DFT results

compound	system	method	remark	min. principal dielectric constant (static)	second-largest principal static dielectric constant	largest principal zero-frequency dielectric constant
rutile TiO2 with 1 V for Ti and 1 N for O in 16 formula units	lowest arrangement found, stress-free, space group Cm, the ideal rutile cell's axes a ≤ b, single domain at 0 K and fixed strain	LDA	the same calculation in r2SCAN+rVV10 missed its lab check; the cell is polar, so this may be a frozen ferroelectric's response; undoped rutile TiO2 comes out much too soft	137	165	253